According to r2SCAN, La$_{2}$Ni$_{2}$S [R$\bar{3}$m, #166] (remark: the magnetic order is undecided) has a largest atomic moment of 0.41 μB, a magnetisation of 0.00 T, a size of the spin polarisation at Fermi level of 0.00 % and a lead of parallel spins over the best other order of 0.0 meV per magnetic atom.
At the HSE06 level, TlHo$_{2}$(AsO$_{4}$)$_{3}$ [I4$_{1}$/a, #88] (remark: 4f levels left out) shows a calculated band gap of 3.48 eV.